When NbWS2Se2 (space group Cm) is calculated with r2SCAN+D3(BJ), the ΔE<sub>f</sub> is -0.96 eV atom⁻¹.
When trigonal ordered HfTe<sub>0.5</sub>Se<sub>1.5</sub> (space group #156) is calculated with MACE-MPA-0 (machine-learned potential) (remark: doubtful: it includes the strain energy of another functional's geometry), the ΔE<sub>f</sub> is -1.20 eV atom⁻¹.
When monoclinic Pt-Cu compound PtCu<sub>2</sub> (space group #12) is calculated with PBEsol (remark: doubtful: it includes the strain energy of another functional's geometry), the ΔE<sub>f</sub> is -0.10 eV atom⁻¹.
When hexagonal ordered Si<sub>0.5</sub>Ge<sub>0.5</sub>O<sub>2</sub> (space group #186) is calculated with MACE-MPA-0+D3(BJ) (machine-learned potential), the ΔE<sub>f</sub> is -2.31 eV atom⁻¹.
We ran PET-OMat-S (machine-learned potential) on tetragonal KMgSb (potassium magnesium antimonide) (space group #129) and found that its ΔE<sub>f</sub> is -0.58 eV atom⁻¹.
When La4Hf3TiO14 (space group R-3m) is calculated with r2SCAN, the ΔE<sub>f</sub> is -3.87 eV atom⁻¹.
We ran PBEsol on Zn3CdTeSe3 (space group R3m) and found that its ΔE<sub>f</sub> is -0.56 eV atom⁻¹.
We ran r2SCAN on A15 Nb3Ga (space group Pm-3n) and found that its ΔE<sub>f</sub> is -0.24 eV atom⁻¹.
When trigonal Mg<sub>4</sub>Sn<sub>3</sub>SiN<sub>8</sub> (space group #156) is calculated with PBE, the ΔE<sub>f</sub> is -0.36 eV atom⁻¹.
When monoclinic HfGeO<sub>4</sub> (space group #11) is calculated with LDA, the ΔE<sub>f</sub> is -2.83 eV atom⁻¹.
We ran LDA on a two-dimensional structure of monoclinic ordered MoS<sub>1.5</sub>Se<sub>0.5</sub> (space group #11) (1 ML) (remark: doubtful: it includes the strain energy of another functional's geometry) and found that its ΔE<sub>f</sub> is -0.96 eV atom⁻¹.
When monoclinic W<sub>3</sub>AlMo<sub>2</sub>N<sub>6</sub> (tungsten aluminum molybdenum nitride) (space group #8) is calculated with AM05 (remark: doubtful: it includes the strain energy of another functional's geometry), the ΔE<sub>f</sub> is -0.66 eV atom⁻¹.